When Al3GaN4 (Pm, monoclinic) (Pm-type order, 38% pairs of dissimilar atoms) is calculated with LDA (remark: doubtful: it includes the strain energy of another functional's geometry), the energy of formation is -1.44 eV per atom.
We ran PET-OMat-S (machine-learned potential) on SrGeP2 (P3m1, trigonal) and found that its energy of formation is -0.16 eV per atom.
We ran LDA on Al4CuRu (Cmmm, orthorhombic) and found that its energy of formation is -0.36 eV per atom.
When Cd4CuAs3 (P-6m2, hexagonal) is calculated with PBE+D3(BJ) (remark: doubtful: it includes the strain energy of another functional's geometry), the energy of formation is 0.15 eV per atom.
We ran PW91 on L12 PtNi3 (Pm-3m, cubic) and found that its energy of formation is -0.06 eV per atom.
When AlSrEu2P3 (Cmce, orthorhombic) is calculated with PBE+U, the energy of formation is -1.07 eV per atom.
We ran LAK on HgZnBiBr (P3m1) (remark: doubtful: it includes the strain energy of another functional's geometry) and found that its energy of formation is -0.24 eV per atom.
When Al4Au4HfBa (P4mm, tetragonal) is calculated with PET-OMat-S (machine-learned potential), the energy of formation is -0.46 eV per atom.
We ran PBEsol on Au2NaN (P4/mmm, tetragonal) and found that its energy of formation is 0.35 eV per atom.
When CoRh7Ru6 (P3m1, trigonal) is calculated with PBE, the energy of formation is 0.03 eV per atom.
When InAu4Ag (P-6m2, hexagonal) is calculated with PBEsol, the energy of formation is -0.06 eV per atom.
We ran LDA on AlGa4P2As3 (R3m, rhombohedral) and found that its energy of formation is -0.38 eV per atom.
When Al4Sb3As (P-43m) is calculated with MACE-MPA-0 (machine-learned potential), the energy of formation is -0.22 eV per atom.
We ran PBEsol on Zr2NbSiO8 (I-4, tetragonal) and found that its energy of formation is -3.10 eV per atom.
When GeBi3SbTe7 (P3m1) is calculated with optB88-vdW, the energy of formation is -0.20 eV per atom.
We ran r²SCAN on Al2Ti4CN (P-3m1, trigonal) (remark: doubtful: it includes the strain energy of another functional's geometry) and found that its energy of formation is -1.06 eV per atom.
We ran PET-OMat-S (machine-learned potential) on Ga3AlAs3Sb (Pm) and found that its energy of formation is -0.29 eV per atom.
We ran WC on Hf4Bi2LiNaO12 (Pm, monoclinic) (remark: doubtful: it includes the strain energy of another functional's geometry) and found that its energy of formation is -2.75 eV per atom.
When Pt3SSe5 (P3m1, trigonal) is calculated with MACE-MPA-0 (machine-learned potential) (remark: doubtful: it includes the strain energy of another functional's geometry), the energy of formation is -0.33 eV per atom.
When CsCl-type CoSi (Pm-3m) is calculated with WC, the energy of formation is -0.46 eV per atom. In the lab, CoSi (P213) shows a formation enthalpy of -100 kJ/mol (298 K).
We ran PBEsol on CrTa5C3N3 (Imm2, orthorhombic) and found that its energy of formation is -0.68 eV per atom.
When SrCu2B2O6 (I4/mcm) is calculated with MACE-MPA-0 (machine-learned potential) (remark: not the ground state), the energy of formation is -2.05 eV per atom.
We ran PET-OMat-S (machine-learned potential) on WZrN2 (P4/mmm, tetragonal) and found that its energy of formation is -0.80 eV per atom.
We ran SCAN on Li3As (P63/mmc) and found that its energy of formation is -0.80 eV per atom. Experimentally, it has a formation enthalpy of -340 kJ/mol.